formula  system  theory  remark  k_iz (Maxwellian, T_e = 2 eV) [m³/s]  k_iz (Maxwellian, T_e = 3 eV) [m³/s]  k_iz (Maxwellian, T_e = 5 eV) [m³/s]  k_iz (Maxwellian, T_e = 10 eV) [m³/s]
gaseous SnMeI  name: iodo(methyl)tin  binary-encounter-Bethe (BEB) theory on G0W0 levels//ωB97X-D3(BJ)  not checked against measurements  9.9e-16  6.3e-15  3.2e-14  1.3e-13
gaseous Hf(iPr)(OMe)3  name: isopropyltrimethoxohafnium  binary-encounter-Bethe (BEB) theory on G0W0 levels//ωB97X-D3(BJ)  not checked against measurements  8.3e-16  6.2e-15  3.9e-14  2e-13
gaseous IF7  name: iodine heptafluoride  binary-encounter-Bethe (BEB) theory on G0W0 levels//ωB97X-D3(BJ)  not checked against measurements  1.7e-17  3.5e-16  4.7e-15  4.2e-14
gaseous ZrOF  name: fluorooxozirconium  binary-encounter-Bethe (BEB) theory on G0W0 levels//ωB97X-D3(BJ)  not checked against measurements  6.2e-16  3.2e-15  1.5e-14  6.2e-14